Simulation summary

rutile TiO2 with 2 Sc for Ti and 1 O vacancy in 8 formula units, lowest arrangement found, (101) film clamped to the lattice of SnO2, space group P1 by DFT (PBEsol) (remark: not checked against measurements; the film keeps a shear from its dopants' order) => in-plane misfit strain from the basal lattice constant (tensile positive) 2.64 %, in-plane strain imposed via lattice parameter c (positive = tensile) 5.53 %